Crystal & Symmetry & System & Functional & Remark & Result \\
\hline
CuC6 & P6/mmm & - & LDA & - & E_form 0.44 eV per atom \\
Fe4O3F5 & Amm2 & - & PBE & - & unit-cell parameter a 6.050 angstrom; cell parameter along the b axis 7.090 angstrom; cell length c 6.386 angstrom; density 4.441 g/cc; mean NN distance 1.954 angstrom; minimum first-shell distance around F 2.023 angstrom \\
NbHf2MoC4 & Cmm2, orthorhombic & same cell size and shape as NbW2MoC4 & PBE & - & mean NN distance 2.164 angstrom; mean distance between the hafnium site and the 6 closest atoms 2.272 angstrom \\
CsCl-type RuSi & - & - & rVV10 & doubtful & N(E) within ~0.2 eV of EF 0.146 states/eV per atom \\
In5N2As3 & C2, monoclinic & (001)-plane biaxial strain: -1.5% & PBEsol & - & elastic strain energy 3.707 meV per atom; avg. in-plane stress (+ = tension) -1.794 GPa \\
tetragonal SrSi2 & - & (001) biaxial strain, ε∥ = +1.5%, ε⊥ = 0 & revTPSS & - & N(E) within ~0.2 eV of EF 0.284 states/eV per atom \\
wurtzite HgTe & P63mc & started as Cmc21 & r2SCAN+rVV10 & - & E − EWZ 0.00 meV per atom \\
HfZr3C4 & C2/m & -3% biaxial strain in the (010) plane & SevenNet-l3i5 (machine-learned potential) & - & atomic volume 12.5 Å³ per atom \\